gas-phase dissociative ionization e⁻ + MoCl3(NCMe)2 → MoCl2(NCMe)2⁺ + Cl + 2 e⁻, NCMe: acetonitrile by ωB97M-V//ωB97X-D3(BJ) (remark: not checked against measurements) → thermodynamic threshold energy at 0 K 9.62 eV
the gas-phase dissociative electron attachment e⁻ + CH3CF2 → CH2=CF2 + H⁻, parent molecule: 1,1-difluoroethyl radical by ωB97M-V//ωB97X-D3(BJ) (remark: not checked against measurements) → thermodynamic threshold energy at 0 K 0.89 eV
dissociative electron capture by BH(OH)2 in the gas phase giving BH(OH) + OH⁻ by ωB97M-V//ωB97X-D3(BJ) (remark: not checked against measurements) → thermodynamic threshold energy at 0 K 4.70 eV
gas-phase dissociative electron attachment e⁻ + Ta(NtBu)H3 → TaH3⁻ + NtBu by B2GP-PLYP-D3(BJ)//ωB97X-D3(BJ) (remark: not checked against measurements) → thermodynamic threshold energy at 0 K 6.23 eV
gas-phase dissociative ionization e⁻ + InMe(OH2) → In(OH2)⁺ + CH3 + 2 e⁻ by B2GP-PLYP-D3(BJ)//ωB97X-D3(BJ) (remark: not checked against measurements) → thermodynamic threshold energy at 0 K 7.25 eV
gas-phase ion-pair formation e⁻ + HfCp(NH2) → Hf(NH2)⁺ + Cp⁻ + e⁻ by CCSD(T)//ωB97X-D3(BJ) (remark: not checked against measurements) → thermodynamic threshold energy at 0 K 8.80 eV
electron-impact dissociative attachment of CHFClBr gas forming CHClBr and F⁻ by B2GP-PLYP-D3(BJ)//ωB97X-D3(BJ) (remark: not checked against measurements) → thermodynamic threshold energy at 0 K 1.16 eV
dissociative electron attachment to gas-phase In(CF3)3 producing In(CF3)2⁻ and CF3 by r2SCAN-D4//ωB97X-D3(BJ) (remark: not checked against measurements) → thermodynamic threshold energy at 0 K -0.59 eV
gas-phase dissociative ionization e⁻ + SiMe3(NHSiMe3) → SiMe2(NHSiMe3)⁺ + CH3 + 2 e⁻ by r2SCAN-D4//ωB97X-D3(BJ) (remark: not checked against measurements) → thermodynamic threshold energy at 0 K 9.11 eV
SnBr⁻ formation by electron attachment to gas-phase SnFBr with loss of a neutral fluorine atom by B2GP-PLYP-D3(BJ)//ωB97X-D3(BJ) (remark: not checked against measurements) → thermodynamic threshold energy at 0 K 3.65 eV
the gas-phase dissociative ionization e⁻ + TeMe(NCO) → TeMe + NCO⁺ + 2 e⁻ by r2SCAN-D4//ωB97X-D3(BJ) (remark: not checked against measurements) → thermodynamic threshold energy at 0 K 14.19 eV
AlH2⁻ formation by electron attachment to gas-phase AlH2Cl with loss of a neutral chlorine atom by PBE0-D3(BJ)//ωB97X-D3(BJ) (remark: not checked against measurements) → thermodynamic threshold energy at 0 K 4.01 eV
Cl⁻ + CuH⁺ ion-pair channel of gas-phase CuHCl under electron impact by r2SCAN-D4//ωB97X-D3(BJ) (remark: not checked against measurements) → thermodynamic threshold energy at 0 K 8.56 eV
gas-phase electron-impact ion-pair formation e⁻ + (ZnCl2)2 → ZnCl2⁺ + ZnCl2⁻ + e⁻ by ωB97M-V//ωB97X-D3(BJ) (remark: not checked against measurements) → thermodynamic threshold energy at 0 K 11.53 eV
Cl⁻ + TaBr4⁺ ion-pair channel of gas-phase TaClBr4 under electron impact by r2SCAN-D4//ωB97X-D3(BJ) (remark: not checked against measurements) → thermodynamic threshold energy at 0 K 6.86 eV
gas-phase dissociative electron attachment e⁻ + WO2(OMe) → WO2 + OCH3⁻ by CCSD(T)//ωB97X-D3(BJ) (remark: not checked against measurements) → thermodynamic threshold energy at 0 K 3.30 eV
the gas-phase dissociative electron attachment e⁻ + Pt(OAc) → Pt⁻ + OAc by PBE0-D3(BJ)//ωB97X-D3(BJ) (remark: not checked against measurements) → thermodynamic threshold energy at 0 K 0.94 eV
gas-phase dissociative ionization e⁻ + ScCl2(NHMe) → ScCl(NHMe) + Cl⁺ + 2 e⁻ by r2SCAN-D4//ωB97X-D3(BJ) (remark: not checked against measurements) → thermodynamic threshold energy at 0 K 18.48 eV
F⁺ fragment ion production via e⁻ + TaF(OH) → Ta(OH) + F⁺ + 2e⁻ in the gas phase by B2GP-PLYP-D3(BJ)//ωB97X-D3(BJ) (remark: not checked against measurements; a ground state's spin is unsure; spin-contaminated) → thermodynamic threshold energy at 0 K 24.12 eV
dissociative ionization of gas-phase TiF3(NH3) by electron impact to give TiF2(NH3)⁺ + F + 2e⁻ by B2GP-PLYP-D3(BJ)//ωB97X-D3(BJ) (remark: not checked against measurements) → thermodynamic threshold energy at 0 K 12.57 eV
gas-phase dissociative ionization e⁻ + ZnMeF → ZnF + CH3⁺ + 2 e⁻ by r2SCAN-D4//ωB97X-D3(BJ) (remark: not checked against measurements) → thermodynamic threshold energy at 0 K 13.22 eV
H⁺ fragment ion production via e⁻ + SnH3(NCO) → SnH2(NCO) + H⁺ + 2e⁻ in the gas phase by r2SCAN-D4//ωB97X-D3(BJ) (remark: not checked against measurements) → thermodynamic threshold energy at 0 K 16.62 eV
gas-phase ion-pair formation e⁻ + AlCl(NEtMe) → Al(NEtMe)⁺ + Cl⁻ + e⁻ by ωB97M-V//ωB97X-D3(BJ) (remark: not checked against measurements; unsure, as CCSD(T) disagrees) → thermodynamic threshold energy at 0 K 7.22 eV
gas-phase dissociative ionization e⁻ + Ir(acac)(CO)2 → Ir(CO)2⁺ + acac + 2 e⁻, acac: acetylacetonato by B2GP-PLYP-D3(BJ)//ωB97X-D3(BJ) (remark: not checked against measurements; a ground state's spin is unsure) → thermodynamic threshold energy at 0 K 13.30 eV